Relaxed structures from a DFT study of these cases:
- H2 adsorbed on a full inhibitor layer of bis(dimethylamino)dimethylsilane (bound by SiMe2(NMe2)2 + H* → SiC4H12N* + C2H7N; 2.0 per nm²) on amorphous MoO3 with 4.1 OH per nm² (a model of molybdenum's native oxide)
- the reaction C4H12NSi* + H2 → C4H13NSi + H* at a full inhibitor layer of bis(dimethylamino)dimethylsilane (bound by SiMe2(NMe2)2 + H* → SiC4H12N* + C2H7N; 2.0 per nm²) on amorphous MoO3 with 4.1 OH per nm² (a model of molybdenum's native oxide)
- the reaction C4H12NOSi* + H2 → C4H13NOSi + H* at a full inhibitor layer of bis(dimethylamino)dimethylsilane (bound by SiMe2(NMe2)2 + H* → SiC4H12N* + C2H7N; 2.0 per nm²) on amorphous MoO3 with 4.1 OH per nm² (a model of molybdenum's native oxide)

They can include metastable forms and reference structures, such as a clean host or a free molecule. Learned potentials proposed many of the starting structures, and made any amorphous part.

A slab (C12H39Mo24N3O75Si3), relaxed in r2SCAN+rVV10 with the first 43 atoms held:
156
Lattice="13 0 0 -6.5 11.2583 0 0 0 32.5" pbc="T T F"
O -2.151 4.494 6
O -0.95 9.185 7.229
O 8.567 1.091 7.396
Mo -2.117 4.834 7.626
O -1.539 6.527 7.747
O 6.435 5.624 7.984
O 9.152 5.327 8.115
O -0.499 4.087 8.322
O 10.257 3.019 8.43
O 5.813 8.746 8.506
O 2.169 2.164 8.592
O 3.189 4.625 8.637
Mo -1.074 8.255 8.609
O 0.763 7.199 8.722
Mo 8.963 1.84 8.828
O 2.924 8.847 8.979
O 7.749 3.328 9.081
Mo 7.602 5.463 9.164
O -2.623 8.65 9.317
O 4.824 2.537 9.488
Mo 2.947 3.269 9.6
O 0.022 9.267 9.84
O 9.829 0.616 9.915
O -0.38 1.605 9.937
O 7.693 7.056 9.885
Mo 1.635 8.255 9.87
Mo -0.291 3.282 9.985
O -5.095 9.765 10.029
O 7.378 1.193 10.089
Mo 6.277 8.704 10.109
O -2.503 11.09 10.23
Mo 6.331 2.698 10.397
O 1.331 3.843 10.587
O 6.424 4.612 10.554
O -1.199 6.78 10.633
O 5.244 7.024 10.683
O 5.21 9.742 10.908
Mo -3.538 9.984 10.949
O 9.081 5.018 10.977
O -1.529 3.874 11.064
O 2.178 7.141 11.236
O 3.85 4.557 11.278
O 2.118 9.838 11.312
O 3.033 2.058 11.462
Mo 9.033 0.251 11.621
O 9.081 2.443 11.695
Mo 4.903 5.763 11.888
O -2.722 8.581 11.959
O 5.981 2.446 12.06
Mo 9.656 4.036 12.289
Mo -1.518 7.226 12.256
O 7.193 8.295 12.356
O -4.08 10.905 12.355
O 10.323 0.191 12.675
O 7.539 0.515 12.836
O 0.158 7.709 12.771
O -2.156 5.745 12.938
Mo 2.741 1.703 13.142
O 0.869 2.1 13.08
O 6.098 5.091 13.074
O 3.918 6.686 13.079
Mo 1.962 7.086 13.211
O 11.066 3.11 13.526
O 4.582 0.72 13.593
O 8.552 4.378 13.59
O 3.373 3.065 13.901
O 1.52 5.617 13.9
Mo 6.29 1.168 13.973
Mo 7.141 8.381 14.091
Mo -0.539 2.312 14.297
O -1.878 8.045 14.365
O 2.204 8.257 14.444
O 5.757 9.335 14.619
O 6.557 2.847 14.664
O 7.054 6.733 14.757
O -4.375 9.049 14.805
O 2.183 0.751 14.925
O 11.979 0.754 14.938
Mo 6.726 4.742 14.898
H -2.237 10.756 14.916
H 2.872 9.531 14.997
O 6.6 0.218 15.324
O 3.339 10.329 15.393
O -0.023 3.257 15.595
O 5.283 4.975 15.701
O -2.445 10.389 15.798
Mo -2.57 8.312 15.918
O 7.955 4.77 16.229
O -3.456 6.839 16.276
Mo 4.934 10.402 16.264
Mo -4.325 11.035 16.43
H 2.356 6.4 16.636
O -6.058 10.65 16.643
H 5.388 1.857 16.98
H 3.646 3.476 17.001
O -1.153 8.193 17.016
H 2.449 8.089 17.146
O 4.919 8.995 17.186
H 1.189 10.042 17.208
O -3.765 9.293 17.37
O 11.038 0.417 17.503
C 2.3 7.072 17.501
H 0.714 4.932 17.606
O 2.514 0.865 17.665
H -4.4 8.703 17.836
Mo 8.651 5.676 17.854
C 5.59 2.03 18.043
C 3.826 3.695 18.059
H 6.662 1.883 18.201
H 3.637 4.754 18.212
H 3.133 6.833 18.171
N 1.029 6.937 18.189
C 0.792 9.85 18.206
Si -0.072 8.217 18.332
H -0.769 3.012 18.388
N 5.194 3.373 18.416
O -2.782 5.353 18.41
H 0.094 10.657 18.436
C 0.691 5.56 18.505
O 8.083 7.179 18.461
H 5.04 1.261 18.603
H 0.536 1.847 18.576
H 3.098 3.116 18.642
O 7.645 4.497 18.864
H -0.309 5.493 18.933
H 5.267 6.501 18.936
H 1.618 9.89 18.921
C -0.397 2.2 19.017
Si 11.305 0.889 19.115
H 9.433 2.464 19.159
H 1.403 5.14 19.227
H 6.701 9.361 19.359
H 8.845 0.831 19.459
Si 6.128 4.257 19.537
H -5.662 11.005 19.569
C 9.656 1.528 19.677
H -1.731 7.126 19.805
C -1.177 8.066 19.81
H -1.907 8.88 19.801
C 5.38 5.924 19.858
H -0.18 2.607 20.008
H 4.287 8.93 19.969
C 6.649 10.266 19.979
N 5.296 10.797 20.037
H 4.401 5.846 20.336
H 6.033 6.499 20.519
C 4.354 9.837 20.585
H 9.659 1.734 20.749
H -0.605 8.128 20.738
H 3.358 10.275 20.663
H 6.919 2.332 20.861
H 6.994 10.001 20.985
C 6.486 3.307 21.095
H 4.665 9.535 21.592
H 5.569 3.138 21.664
H 7.193 3.839 21.736

A slab (C12H41Mo24N3O75Si3), relaxed in r2SCAN+rVV10 with the first 43 atoms held:
158
Lattice="13 0 0 -6.5 11.2583 0 0 0 32.5" pbc="T T F"
O -2.151 4.494 6
O -0.95 9.185 7.229
O 8.567 1.091 7.396
Mo -2.117 4.834 7.626
O -1.539 6.527 7.747
O 6.435 5.624 7.984
O 9.152 5.327 8.115
O -0.499 4.087 8.322
O 10.257 3.019 8.43
O 5.813 8.746 8.506
O 2.169 2.164 8.592
O 3.189 4.625 8.637
Mo -1.074 8.255 8.609
O 0.763 7.199 8.722
Mo 8.963 1.84 8.828
O 2.924 8.847 8.979
O 7.749 3.328 9.081
Mo 7.602 5.463 9.164
O -2.623 8.65 9.317
O 4.824 2.537 9.488
Mo 2.947 3.269 9.6
O 0.022 9.267 9.84
O 9.829 0.616 9.915
O -0.38 1.605 9.937
O 7.693 7.056 9.885
Mo 1.635 8.255 9.87
Mo -0.291 3.282 9.985
O -5.095 9.765 10.029
O 7.378 1.193 10.089
Mo 6.277 8.704 10.109
O -2.503 11.09 10.23
Mo 6.331 2.698 10.397
O 1.331 3.843 10.587
O 6.424 4.612 10.554
O -1.199 6.78 10.633
O 5.244 7.024 10.683
O 5.21 9.742 10.908
Mo -3.538 9.984 10.949
O 9.081 5.018 10.977
O -1.529 3.874 11.064
O 2.178 7.141 11.236
O 3.85 4.557 11.278
O 2.118 9.838 11.312
O 3.032 2.058 11.462
Mo 9.033 0.252 11.622
O 9.079 2.442 11.696
Mo 4.901 5.764 11.887
O -2.721 8.581 11.959
O 5.98 2.445 12.059
Mo 9.655 4.036 12.289
Mo -1.518 7.225 12.256
O 7.198 8.29 12.356
O -4.08 10.905 12.356
O 10.322 0.19 12.677
O 7.54 0.514 12.839
O 0.158 7.71 12.771
O -2.156 5.745 12.937
Mo 2.741 1.701 13.142
O 0.87 2.095 13.086
O 6.099 5.098 13.073
O 3.917 6.687 13.079
Mo 1.961 7.088 13.212
O 11.07 3.109 13.521
O 4.585 0.719 13.593
O 8.554 4.377 13.593
O 3.374 3.063 13.901
O 1.52 5.618 13.901
Mo 6.291 1.171 13.974
Mo 7.146 8.381 14.09
Mo -0.54 2.311 14.3
O -1.876 8.04 14.364
O 2.205 8.257 14.447
O 5.765 9.346 14.611
O 6.545 2.858 14.654
O 7.042 6.738 14.763
O -4.368 9.043 14.804
O 2.19 0.746 14.926
O 11.981 0.755 14.948
Mo 6.711 4.747 14.899
H -2.23 10.751 14.916
H 2.878 9.527 15.005
O 6.598 0.227 15.33
O 3.347 10.323 15.405
O -0.024 3.261 15.595
H 9.157 2.426 15.725
O 5.27 4.969 15.706
O -2.438 10.384 15.798
H 9.21 1.697 15.873
Mo -2.567 8.306 15.917
O 7.945 4.772 16.228
O -3.454 6.834 16.276
Mo 4.949 10.389 16.267
Mo -4.314 11.034 16.432
O -6.046 10.646 16.646
H 2.41 6.401 16.668
H 5.29 2.03 16.854
O -1.147 8.19 17.012
H 3.55 3.62 17.114
H 2.483 8.093 17.17
O 4.939 8.974 17.177
H 1.211 10.038 17.19
O -3.758 9.289 17.372
O 11.053 0.394 17.514
C 2.328 7.078 17.527
H 0.748 4.938 17.59
O 2.527 0.866 17.665
H -4.395 8.702 17.838
C 5.581 2.121 17.907
Mo 8.655 5.667 17.853
H 6.665 1.99 17.963
C 3.792 3.732 18.177
H 3.145 6.846 18.22
N 1.038 6.944 18.181
C 0.806 9.856 18.187
Si -0.059 8.225 18.322
H 5.093 1.295 18.443
H -0.758 3.005 18.355
N 5.188 3.419 18.414
O -2.774 5.343 18.399
H 0.11 10.669 18.404
H 3.586 4.763 18.455
C 0.685 5.567 18.486
O 8.092 7.167 18.469
H 0.552 1.849 18.571
H 3.118 3.073 18.739
O 7.659 4.48 18.864
H -0.333 5.503 18.866
H 1.628 9.901 18.906
C -0.385 2.206 19.001
Si 11.321 0.892 19.118
H 9.452 2.468 19.145
H 5.289 6.498 19.081
H 1.361 5.147 19.242
H 8.86 0.837 19.445
H 6.722 9.374 19.38
Si 6.157 4.231 19.562
H -5.641 11.02 19.582
C 9.67 1.533 19.667
H -1.712 7.139 19.807
C -1.162 8.082 19.803
H -1.897 8.892 19.79
H -0.175 2.632 19.985
C 5.44 5.891 19.977
H 4.313 8.944 19.993
C 6.67 10.282 19.996
N 5.318 10.813 20.055
H 4.484 5.805 20.5
H 6.128 6.437 20.626
C 4.376 9.853 20.605
H 9.664 1.743 20.739
H -0.589 8.153 20.73
H 3.38 10.289 20.679
H 6.932 2.231 20.776
H 7.018 10.022 21.003
C 6.528 3.204 21.066
H 5.62 3.029 21.649
H 4.686 9.556 21.614
H 7.262 3.687 21.715

A slab (C12H41Mo24N3O75Si3), relaxed in r2SCAN+rVV10 with the first 43 atoms held:
158
Lattice="13 0 0 -6.5 11.2583 0 0 0 32.5" pbc="T T F"
O -2.151 4.494 6
O -0.95 9.185 7.229
O 8.567 1.091 7.396
Mo -2.117 4.834 7.626
O -1.539 6.527 7.747
O 6.435 5.624 7.984
O 9.152 5.327 8.115
O -0.499 4.087 8.322
O 10.257 3.019 8.43
O 5.813 8.746 8.506
O 2.169 2.164 8.592
O 3.189 4.625 8.637
Mo -1.074 8.255 8.609
O 0.763 7.199 8.722
Mo 8.963 1.84 8.828
O 2.924 8.847 8.979
O 7.749 3.328 9.081
Mo 7.602 5.463 9.164
O -2.623 8.65 9.317
O 4.824 2.537 9.488
Mo 2.947 3.269 9.6
O 0.022 9.267 9.84
O 9.829 0.616 9.915
O -0.38 1.605 9.937
O 7.693 7.056 9.885
Mo 1.635 8.255 9.87
Mo -0.291 3.282 9.985
O -5.095 9.765 10.029
O 7.378 1.193 10.089
Mo 6.277 8.704 10.109
O -2.503 11.09 10.23
Mo 6.331 2.698 10.397
O 1.331 3.843 10.587
O 6.424 4.612 10.554
O -1.199 6.78 10.633
O 5.244 7.024 10.683
O 5.21 9.742 10.908
Mo -3.538 9.984 10.949
O 9.081 5.018 10.977
O -1.529 3.874 11.064
O 2.178 7.141 11.236
O 3.85 4.557 11.278
O 2.118 9.838 11.312
O 3.033 2.058 11.461
Mo 9.031 0.251 11.62
O 9.075 2.444 11.701
Mo 4.901 5.764 11.887
O -2.722 8.581 11.96
O 5.977 2.441 12.058
Mo 9.658 4.038 12.288
Mo -1.517 7.226 12.257
O 7.186 8.288 12.362
O -4.081 10.905 12.354
O 10.32 0.192 12.675
O 7.533 0.502 12.834
O 0.157 7.71 12.774
O -2.152 5.743 12.937
Mo 2.741 1.704 13.142
O 0.868 2.1 13.077
O 6.102 5.097 13.068
O 3.916 6.685 13.08
Mo 1.959 7.078 13.213
O 11.067 3.111 13.525
O 4.578 0.722 13.598
O 8.558 4.39 13.591
O 3.37 3.067 13.9
O 1.514 5.601 13.885
Mo 6.29 1.161 13.973
Mo 7.13 8.377 14.097
Mo -0.539 2.309 14.294
O -1.89 8.038 14.371
O 2.198 8.233 14.462
O 6.589 2.842 14.639
O 5.746 9.334 14.62
O 7.038 6.732 14.769
O -4.386 9.047 14.809
O 11.972 0.749 14.927
O 2.175 0.753 14.923
Mo 6.734 4.737 14.887
H -2.245 10.76 14.922
H 2.859 9.518 15.01
O 6.595 0.219 15.331
O 3.324 10.324 15.394
O -0.023 3.247 15.597
O 5.286 4.93 15.693
O -2.458 10.392 15.802
Mo -2.586 8.313 15.921
O 7.958 4.764 16.226
O -3.469 6.842 16.29
Mo 4.921 10.407 16.26
Mo -4.335 11.041 16.43
O -6.067 10.659 16.64
H 5.202 2.17 16.731
H 2.391 6.492 16.743
O -1.171 8.208 17.023
H 3.479 3.728 17.094
O 4.913 9.008 17.191
H 2.445 8.174 17.279
H 1.147 10.101 17.276
O -3.784 9.299 17.374
O 11.029 0.431 17.49
H 0.73 4.996 17.623
C 2.292 7.15 17.614
O 2.504 0.876 17.663
H 6.6 2.068 17.81
C 5.514 2.194 17.782
H -4.428 8.713 17.832
Mo 8.613 5.676 17.859
C 3.724 3.783 18.161
N 0.995 6.996 18.248
H 5.043 1.332 18.272
H 3.101 6.91 18.314
C 0.715 9.907 18.26
H -0.76 3.022 18.371
N 5.121 3.456 18.374
O -2.825 5.368 18.439
O 8.029 7.179 18.448
Si -0.126 8.261 18.365
H 3.521 4.797 18.496
C 0.647 5.613 18.526
H -0.003 10.705 18.461
H 0.536 1.849 18.572
H 3.052 3.096 18.69
O 7.603 4.489 18.856
H -0.377 5.535 18.888
C -0.398 2.21 19.006
H 1.512 9.962 19.006
Si 11.296 0.905 19.103
H 9.444 2.504 19.157
H 5.248 6.503 19.151
H 1.313 5.186 19.287
H 8.833 0.872 19.408
H 6.681 9.364 19.373
Si 6.102 4.217 19.547
H -5.678 11.01 19.561
C 9.649 1.553 19.655
H -1.788 7.143 19.816
C -1.263 8.099 19.817
H -2.016 8.891 19.778
H -0.185 2.619 19.997
C 5.397 5.865 20.026
H 4.265 8.949 19.975
C 6.63 10.278 19.98
N 5.279 10.813 20.027
H 3.468 0.595 20.078
H 4.443 5.769 20.55
C 4.331 9.862 20.581
H 3.337 10.304 20.649
H 9.635 1.735 20.732
H 6.844 2.158 20.678
H 6.093 6.383 20.69
H 3.748 0.467 20.756
H -0.715 8.194 20.757
C 6.47 3.129 21.009
H 6.975 10.028 20.99
H 5.565 2.955 21.596
H 4.636 9.571 21.594
H 7.224 3.571 21.664

A slab (C12H39Mo24N3O75Si3), relaxed in r2SCAN+rVV10 with the first 43 atoms held:
156
Lattice="13 0 0 -6.5 11.2583 0 0 0 32.5" pbc="T T F"
O -2.151 4.494 6
O -0.95 9.185 7.229
O 8.567 1.091 7.396
Mo -2.117 4.834 7.626
O -1.539 6.527 7.747
O 6.435 5.624 7.984
O 9.152 5.327 8.115
O -0.499 4.087 8.322
O 10.257 3.019 8.43
O 5.813 8.746 8.506
O 2.169 2.164 8.592
O 3.189 4.625 8.637
Mo -1.074 8.255 8.609
O 0.763 7.199 8.722
Mo 8.963 1.84 8.828
O 2.924 8.847 8.979
O 7.749 3.328 9.081
Mo 7.602 5.463 9.164
O -2.623 8.65 9.317
O 4.824 2.537 9.488
Mo 2.947 3.269 9.6
O 0.022 9.267 9.84
O 9.829 0.616 9.915
O -0.38 1.605 9.937
O 7.693 7.056 9.885
Mo 1.635 8.255 9.87
Mo -0.291 3.282 9.985
O -5.095 9.765 10.029
O 7.378 1.193 10.089
Mo 6.277 8.704 10.109
O -2.503 11.09 10.23
Mo 6.331 2.698 10.397
O 1.331 3.843 10.587
O 6.424 4.612 10.554
O -1.199 6.78 10.633
O 5.244 7.024 10.683
O 5.21 9.742 10.908
Mo -3.538 9.984 10.949
O 9.081 5.018 10.977
O -1.529 3.874 11.064
O 2.178 7.141 11.236
O 3.85 4.557 11.278
O 2.118 9.838 11.312
O 3.039 2.059 11.463
Mo 9.033 0.252 11.62
O 9.08 2.442 11.691
Mo 4.902 5.763 11.887
O -2.715 8.586 11.964
O 5.981 2.443 12.059
Mo 9.657 4.034 12.287
Mo -1.518 7.226 12.257
O 7.193 8.309 12.36
O -4.081 10.908 12.353
O 10.328 0.193 12.667
O 7.542 0.515 12.84
O 0.154 7.709 12.781
O -2.157 5.746 12.938
Mo 2.747 1.699 13.143
O 0.881 2.113 13.079
O 6.101 5.093 13.066
O 3.917 6.685 13.081
Mo 1.964 7.081 13.211
O 11.068 3.111 13.521
O 4.587 0.707 13.592
O 8.552 4.371 13.59
O 3.39 3.053 13.907
O 1.515 5.609 13.889
Mo 6.289 1.163 13.974
Mo 7.138 8.378 14.096
Mo -0.534 2.314 14.29
O -1.905 8.033 14.39
O 2.2 8.242 14.458
O 5.732 9.298 14.635
O 6.548 2.846 14.662
O 7.086 6.722 14.745
O -4.394 9.067 14.816
O 2.182 0.741 14.925
O 11.998 0.744 14.902
Mo 6.733 4.738 14.887
H -2.225 10.733 14.933
H 2.86 9.555 14.987
O 6.601 0.217 15.328
O 3.33 10.368 15.341
O -0.029 3.246 15.602
O 5.294 4.995 15.69
O -2.442 10.374 15.816
Mo -2.558 8.303 15.958
O 7.962 4.761 16.225
Mo 4.909 10.407 16.247
O -3.48 6.853 16.311
Mo -4.345 11.014 16.423
H 1.768 7.144 16.519
O -6.078 10.617 16.631
H 3.511 3.445 16.765
H 5.261 1.883 16.929
O -1.125 8.122 17.028
O 4.816 9.024 17.196
H 1.075 10.094 17.187
H 0.924 5.798 17.294
O 11.033 0.466 17.446
O -3.765 9.289 17.382
C 1.366 6.782 17.467
O 2.472 0.841 17.667
C 3.622 3.751 17.811
H -4.431 8.698 17.815
H 3.436 4.822 17.854
Mo 8.475 5.756 17.858
C 5.412 2.106 17.99
Si 0.162 8.008 18.139
H 6.481 2.002 18.198
H 2.206 6.674 18.158
C 0.831 9.736 18.19
H -0.832 3.149 18.33
N 4.961 3.452 18.284
O 7.863 7.294 18.335
H 2.849 3.231 18.39
H 0.461 1.966 18.498
H 4.865 1.342 18.559
O -3.015 5.464 18.562
H 4.9 6.589 18.65
H 0.121 10.442 18.628
O 7.367 4.641 18.828
H 1.743 9.746 18.793
C -0.467 2.325 18.948
H 9.333 2.538 18.936
Si 11.237 1.008 19.043
H 8.772 0.912 19.324
Si 5.812 4.408 19.413
H 6.624 9.501 19.41
C 9.559 1.642 19.519
C 5.012 6.071 19.606
N -0.473 7.508 19.636
H -5.74 11.15 19.564
H 0.534 5.666 19.721
H -1.697 9.215 19.768
H -0.241 2.714 19.943
H 4.214 9.089 20.035
C 6.569 10.427 19.998
N 5.216 10.96 20.033
H 4.026 5.987 20.07
H -1.176 5.586 20.166
C -0.27 6.199 20.228
H 5.631 6.704 20.246
H -2.507 7.698 20.175
C -1.559 8.246 20.254
H 9.524 1.919 20.576
C 4.271 10.021 20.612
H 3.273 10.458 20.662
H 6.585 2.575 20.865
C 6.095 3.537 21.031
H 6.911 10.199 21.015
H 0.006 6.3 21.286
H -1.357 8.425 21.317
H 5.149 3.347 21.544
H 4.574 9.764 21.634
H 6.733 4.124 21.696

A slab (C8H28Mo24N2O75Si2), relaxed in r2SCAN+rVV10 with the first 43 atoms held:
139
Lattice="13 0 0 -6.5 11.2583 0 0 0 32.5" pbc="T T F"
O -2.151 4.494 6
O -0.95 9.185 7.229
O 8.567 1.091 7.396
Mo -2.117 4.834 7.626
O -1.539 6.527 7.747
O 6.435 5.624 7.984
O 9.152 5.327 8.115
O -0.499 4.087 8.322
O 10.257 3.019 8.43
O 5.813 8.746 8.506
O 2.169 2.164 8.592
O 3.189 4.625 8.637
Mo -1.074 8.255 8.609
O 0.763 7.199 8.722
Mo 8.963 1.84 8.828
O 2.924 8.847 8.979
O 7.749 3.328 9.081
Mo 7.602 5.463 9.164
O -2.623 8.65 9.317
O 4.824 2.537 9.488
Mo 2.947 3.269 9.6
O 0.022 9.267 9.84
O 9.829 0.616 9.915
O -0.38 1.605 9.937
O 7.693 7.056 9.885
Mo 1.635 8.255 9.87
Mo -0.291 3.282 9.985
O -5.095 9.765 10.029
O 7.378 1.193 10.089
Mo 6.277 8.704 10.109
O -2.503 11.09 10.23
Mo 6.331 2.698 10.397
O 1.331 3.843 10.587
O 6.424 4.612 10.554
O -1.199 6.78 10.633
O 5.244 7.024 10.683
O 5.21 9.742 10.908
Mo -3.538 9.984 10.949
O 9.081 5.018 10.977
O -1.529 3.874 11.064
O 2.178 7.141 11.236
O 3.85 4.557 11.278
O 2.118 9.838 11.312
O 3.02 2.057 11.46
Mo 9.034 0.252 11.618
O 9.071 2.446 11.697
Mo 4.902 5.761 11.89
O -2.717 8.586 11.965
O 5.976 2.443 12.058
Mo 9.651 4.038 12.289
Mo -1.516 7.228 12.258
O 7.187 8.263 12.364
O -4.088 10.901 12.352
O 10.326 0.202 12.671
O 7.528 0.503 12.814
O 0.156 7.722 12.776
O -2.155 5.748 12.938
Mo 2.717 1.696 13.138
O 0.837 2.07 13.066
O 6.079 5.071 13.088
O 3.918 6.69 13.076
Mo 1.958 7.086 13.211
O 11.051 3.114 13.519
O 4.564 0.733 13.592
O 8.546 4.39 13.587
O 3.328 3.061 13.905
O 1.51 5.602 13.861
Mo 6.285 1.141 13.963
Mo 7.12 8.362 14.096
Mo -0.547 2.341 14.299
O -1.886 8.037 14.398
O 2.202 8.228 14.473
O 5.745 9.372 14.592
O 6.627 2.803 14.664
O 6.976 6.728 14.784
O -4.394 9.015 14.793
O 2.135 0.722 14.897
Mo 6.733 4.705 14.901
H -2.262 10.764 14.909
H 2.879 9.566 14.971
O 11.94 0.85 15.061
O 6.59 0.148 15.283
O 3.369 10.372 15.31
O -0.006 3.354 15.535
O 5.298 4.848 15.742
O -2.475 10.403 15.792
Mo -2.562 8.327 15.956
O 7.969 4.79 16.215
Mo 4.936 10.322 16.248
O -3.492 6.882 16.328
H 1.774 5.646 16.447
Mo -4.363 11.037 16.423
O -6.084 10.556 16.623
H 5.009 2.124 16.939
H 1.518 9.441 16.921
H 2.424 7.213 16.969
O -1.147 8.183 17.048
O 4.759 8.913 17.123
C 2.001 6.271 17.318
H 11.237 1.246 17.402
H 6.549 1.351 17.367
O -3.768 9.336 17.381
O 11.057 0.315 17.583
O 2.408 0.924 17.617
H 8.608 2.368 17.575
C 5.566 1.621 17.747
H -0.073 4.623 17.732
H -4.474 8.766 17.787
H 2.768 5.757 17.909
Mo 8.343 5.908 17.851
H 5.028 0.696 17.979
C 1.198 9.408 17.963
N 0.814 6.498 18.13
O 7.656 7.448 18.171
H 0.688 10.352 18.171
Si 0.041 8 18.274
C 0.209 5.255 18.582
H 2.087 9.346 18.596
C 8.601 2.33 18.668
H 3.824 3.437 18.654
O -3.214 5.711 18.716
O 7.196 4.791 18.76
N 5.68 2.463 18.918
H 8.644 1.28 18.964
H 9.514 2.817 19.024
H 0.924 4.691 19.195
H -0.682 5.447 19.178
C 4.39 2.898 19.424
Si 7.131 3.22 19.379
H 3.784 2.039 19.732
C -0.949 8.148 19.831
H -1.733 7.39 19.886
H -1.435 9.127 19.86
H 4.514 3.558 20.283
H -0.314 8.055 20.714
C 7.24 3.465 21.214
H 8.171 3.978 21.466
H 6.419 4.073 21.595
H 7.226 2.507 21.737

A slab (C12H41Mo24N3O75Si3), relaxed in r2SCAN+rVV10 with the first 43 atoms held:
158
Lattice="13 0 0 -6.5 11.2583 0 0 0 32.5" pbc="T T F"
O -2.151 4.494 6
O -0.95 9.185 7.229
O 8.567 1.091 7.396
Mo -2.117 4.834 7.626
O -1.539 6.527 7.747
O 6.435 5.624 7.984
O 9.152 5.327 8.115
O -0.499 4.087 8.322
O 10.257 3.019 8.43
O 5.813 8.746 8.506
O 2.169 2.164 8.592
O 3.189 4.625 8.637
Mo -1.074 8.255 8.609
O 0.763 7.199 8.722
Mo 8.963 1.84 8.828
O 2.924 8.847 8.979
O 7.749 3.328 9.081
Mo 7.602 5.463 9.164
O -2.623 8.65 9.317
O 4.824 2.537 9.488
Mo 2.947 3.269 9.6
O 0.022 9.267 9.84
O 9.829 0.616 9.915
O -0.38 1.605 9.937
O 7.693 7.056 9.885
Mo 1.635 8.255 9.87
Mo -0.291 3.282 9.985
O -5.095 9.765 10.029
O 7.378 1.193 10.089
Mo 6.277 8.704 10.109
O -2.503 11.09 10.23
Mo 6.331 2.698 10.397
O 1.331 3.843 10.587
O 6.424 4.612 10.554
O -1.199 6.78 10.633
O 5.244 7.024 10.683
O 5.21 9.742 10.908
Mo -3.538 9.984 10.949
O 9.081 5.018 10.977
O -1.529 3.874 11.064
O 2.178 7.141 11.236
O 3.85 4.557 11.278
O 2.118 9.838 11.312
O 3.032 2.058 11.462
Mo 9.033 0.252 11.622
O 9.079 2.442 11.695
Mo 4.9 5.765 11.887
O -2.721 8.581 11.959
O 5.981 2.445 12.06
Mo 9.655 4.036 12.289
Mo -1.518 7.225 12.256
O 7.2 8.293 12.353
O -4.081 10.905 12.355
O 10.322 0.19 12.677
O 7.54 0.516 12.838
O 0.158 7.709 12.77
O -2.157 5.745 12.938
Mo 2.741 1.702 13.142
O 0.87 2.096 13.086
O 6.101 5.098 13.071
O 3.917 6.687 13.079
Mo 1.961 7.087 13.212
O 11.069 3.11 13.521
O 4.585 0.718 13.592
O 8.552 4.375 13.592
O 3.374 3.063 13.901
O 1.52 5.617 13.901
Mo 6.29 1.171 13.974
Mo 7.148 8.382 14.088
Mo -0.541 2.31 14.3
O -1.874 8.041 14.364
O 2.204 8.256 14.446
O 5.765 9.342 14.611
O 6.539 2.857 14.657
O 7.051 6.738 14.757
O -4.366 9.045 14.803
O 2.19 0.748 14.927
O 11.981 0.753 14.945
Mo 6.715 4.747 14.896
H -2.23 10.753 14.918
H 2.877 9.526 15.002
O 6.599 0.226 15.328
O 3.347 10.322 15.401
O -0.025 3.259 15.596
H 9.16 2.423 15.711
O 5.274 4.981 15.702
O -2.438 10.386 15.8
H 9.207 1.696 15.87
Mo -2.567 8.308 15.916
O 7.949 4.771 16.225
O -3.453 6.835 16.274
Mo 4.948 10.387 16.265
Mo -4.315 11.033 16.432
O -6.047 10.644 16.644
H 2.397 6.406 16.663
H 5.311 1.984 16.871
O -1.149 8.19 17.014
H 3.576 3.585 17.059
H 2.468 8.098 17.164
O 4.935 8.974 17.176
H 1.194 10.045 17.198
O -3.759 9.289 17.371
O 11.052 0.394 17.51
C 2.319 7.082 17.523
H 0.742 4.938 17.597
O 2.523 0.864 17.667
Mo 8.653 5.668 17.85
H -4.395 8.701 17.836
C 5.582 2.098 17.926
H 6.664 1.963 18.006
C 3.799 3.728 18.123
N 1.035 6.945 18.186
H 3.142 6.853 18.21
C 0.798 9.856 18.198
Si -0.066 8.224 18.327
H -0.763 3.007 18.352
N 5.187 3.411 18.395
H 3.597 4.768 18.365
O -2.778 5.343 18.399
H 0.102 10.667 18.426
H 5.079 1.288 18.473
C 0.689 5.567 18.494
O 8.089 7.17 18.463
H 0.547 1.852 18.57
H 3.108 3.092 18.691
O 7.652 4.484 18.86
H -0.325 5.5 18.887
H 1.625 9.897 18.911
C -0.391 2.208 18.999
H 5.28 6.501 19.03
Si 11.316 0.893 19.114
H 9.445 2.467 19.136
H 1.376 5.148 19.241
H 8.855 0.836 19.441
H 6.717 9.377 19.376
Si 6.143 4.239 19.543
H -5.646 11.023 19.581
C 9.664 1.534 19.661
H -1.724 7.133 19.802
C -1.172 8.074 19.805
H -1.904 8.886 19.796
C 5.418 5.901 19.932
H -0.182 2.635 19.983
H 4.307 8.946 19.989
C 6.665 10.285 19.994
N 5.312 10.815 20.053
H 4.454 5.818 20.44
H 6.096 6.454 20.588
C 4.371 9.855 20.602
H 9.657 1.748 20.733
H -0.6 8.138 20.734
H 3.375 10.292 20.678
H 6.912 2.254 20.786
H 7.013 10.023 21.001
C 6.501 3.227 21.062
H 5.588 3.054 21.636
H 4.681 9.556 21.611
H 7.225 3.721 21.713
